First-principles data

compound  space group  case  theory  remark  result
Fe2Pt3  Fdd2  (010) slab, 6.5 Å thick film  r2SCAN  -  electronic density of states near the Fermi level (within about 0.2 eV) 0.634 states/eV per atom; spin polarization P close to the Fermi level -41.68 %; largest atomic spin magnetic moment 3.370 μB
Hf2Pd2Te7Cl  C2/m  close pair  MACE-MPA-0 (machine-learned potential)  doubtful: it includes the strain energy of another functional's geometry  E_int of the pair (< 0 for attraction) -0.124 eV
Ca2RuGa3  P63/mmc  (10-10) surface, 9.5 Å film  r2SCAN  -  average distance from each atom to its closest neighbor 2.738 Å; vertical distance between the film's topmost and bottommost nuclei 7.910 Å; minimum interatomic distance 2.567 Å
HfZrBi  I4mm  neutral Bi monovacancy, 27 atoms/cell  optB88-vdW  -  electronic density of states near the Fermi level (within about 0.4 eV) 0.885 states/eV per atom